First-principles data

When a Hf atom (in C9H23HfN3; bonded to 3 N, and to 2 O of the surface) of the adsorbed product of the step O-Hf(NEtMe)3* + O → O-Hf(NEtMe)2(NMeCHMe)* + OH (earlier: Hf(NEtMe)4 binds at O-H and loses NEtMe as HNEtMe) on (-111)-oriented monoclinic HfO2 after surface hydroxylation (2.3 × 10¹⁴ terminal and 2.3 × 10¹⁴ bridging OH groups/cm²) (at a coverage of 0.76/nm²) is calculated with HSE06 ΔSCF on r2SCAN+rVV10 geometries (remark: not checked against measurements; the product may have lower forms; less sure for a transition metal in a compound), the core-level Hf 4f7/2 binding-energy shift (relative to Hf bonded to 4 N in gaseous Hf(NEtMe)4) is 0.09 eV.